DFT results

CsLiSiP2 (C2/m) by r2SCAN+rVV10 -> hole eff. mass (b direction) 0.29 m_e, a-axis hole mass mh,a 1.3 m_e
LaZnPO (P4/nmm) by HSE -> theoretical minimum vertical gap between the valence and conduction bands 1.43 eV, theoretical band gap with SOC 1.40 eV; vs observed: band gap 1.5 eV (approximate)